| formula | symmetry | case | theory | V/N [Å³ per atom] |
|---|---|---|---|---|
| Na2MgTiS4 | I-42m | - | PBEsol | 20 |
| PdAgCuO4 | Imma, #74 | biaxial ε∥ = -0.5%, (001) plane | r2SCAN | 12 |
| ordered Ga0.5Al0.5Se | I4/mcm, #140 | biaxial ε∥ = +1.5%, (001) plane | PET-MAD-S 1.6 (machine-learned potential) | 25 |
| Ta15Co | Cmmm, #65 | - | PBEsol | 17 |